Computed values

Compound, Functional, Remark, Result
gas-phase reaction [GaI3]2 → 2 GaI3, a collision-limit estimate on ωB97M(2)//PBE0-D3(BJ), not checked against measurements; at the collision or kT/h limit, "upper-bound log10 k(p→∞) at 400 °C, with k in s⁻¹ 13.1"
gas-phase reaction [ZrI4]2 → 2 ZrI4, a collision-limit estimate on ωB97M-V//PBE0-D3(BJ), not checked against measurements, "upper-bound log10 k(p→∞) at 200 °C, with k in s⁻¹ 12.9"
gas-phase reaction TiCl3(OH) → TiCl3 + OH, a collision-limit estimate on CCSD(T)//PBE0-D3(BJ), not checked against measurements, "upper-bound log10 k(p→∞) at 200 °C, with k in s⁻¹ -30.4; upper-bound log10 k(p→∞) at 300 °C, with k in s⁻¹ -22.2; upper-bound log10 k(p→∞) at 400 °C, with k in s⁻¹ -16.4"
gas-phase reaction NbOI3 → NbOI2 + I, a collision-limit estimate on CCSD(T)//PBE0-D3(BJ), not checked against measurements, "upper-bound log10 k(p→∞) at 200 °C, with k in s⁻¹ -14.9; upper-bound log10 k(p→∞) at 300 °C, with k in s⁻¹ -9.2; upper-bound log10 k(p→∞) at 400 °C, with k in s⁻¹ -5.3"
the gas-phase reaction Ti(CF3)(OMe)3 → Ti(CF3)(OMe)2 + OMe, a collision-limit estimate on CCSD(T)//PBE0-D3(BJ), "not checked against measurements; a species has a lower, rearranged form", "upper-bound log10 k(p→∞) at 200 °C, with k in s⁻¹ -26.4; upper-bound log10 k(p→∞) at 300 °C, with k in s⁻¹ -18.3; upper-bound log10 k(p→∞) at 400 °C, with k in s⁻¹ -12.6"
gas-phase reaction Zr(iBu)Cl3 → ZrCl3 + iBu, a collision-limit estimate on r2SCAN-D4//PBE0-D3(BJ), not checked against measurements, "upper-bound log10 k(p→∞) at 200 °C, with k in s⁻¹ -9.7; upper-bound log10 k(p→∞) at 300 °C, with k in s⁻¹ -4.5; upper-bound log10 k(p→∞) at 400 °C, with k in s⁻¹ -0.9"
gas-phase reaction [Pb(NEtMe)2]2 → 2 Pb(NEtMe)2, a collision-limit estimate on PBE0-D3(BJ), not checked against measurements, "upper-bound log10 k(p→∞) at 200 °C, with k in s⁻¹ 5.5; upper-bound log10 k(p→∞) at 300 °C, with k in s⁻¹ 8.0; upper-bound log10 k(p→∞) at 400 °C, with k in s⁻¹ 9.8"
the gas-phase reaction As(OSiMe3)3 → As(OSiMe3)2 + OSiMe3, a collision-limit estimate on PBE0-D3(BJ), not checked against measurements, "upper-bound log10 k(p→∞) at 200 °C, with k in s⁻¹ -21.6; upper-bound log10 k(p→∞) at 300 °C, with k in s⁻¹ -14.2; upper-bound log10 k(p→∞) at 400 °C, with k in s⁻¹ -8.9"